First-principles data

Q: What does rev-vdW-DF2 give for the elementary step CH₃CH₂I* → CH₃CHI* + H* on the Rh(111) surface precovered by 2.5 Me-amd nm⁻² (1.57 nm² cell, Me-amd: N,N'-dimethylacetamidinate) (remark: this method missed its lab check on clean surfaces' barriers; the barrier may be too high, as the path starts above the reactants' lowest state)?
A: The intrinsic activation energy of the surface step, from the adsorbed reactant is 1.12 eV and the reverse activation barrier from the separately adsorbed products is 0.56 eV.

Task: estimate the RPBE//rev-vdW-DF2 result for SiF₂I₂(ads) → SiF₂I(ads) + I(ads) on tetragonal MoSi₂(110) (Mo/Si termination) (remark: the top lies below the separated reactants or products).
Answer: intrinsic activation energy of the surface step, from the adsorbed reactant -0.04 eV and saddle-point energy with respect to the gaseous reactant -0.79 eV

Q: What does RPBE//rev-vdW-DF2 give for the reaction Ir(MeCp)(chd)* → Ir(cyclo[C(CH2)CHCHCHCH])(chd)* + H* on Ir(211) (chd: 1,3-cyclohexadiene) (remark: an adsorbate's ring lies on the surface, and has nearly left its metal)?
A: The intrinsic activation energy of the surface step, from the adsorbed reactant is 1.50 eV.

Q: What does r2SCAN+rVV10//rev-vdW-DF2 give for the reaction SiHF* → SiH* + F* on Co/Si-terminated CoSi2(110) (remark: the same calculation in rev-vdW-DF2 missed its lab check)?
A: The intrinsic activation energy of the surface step, from the adsorbed reactant is 0.71 eV.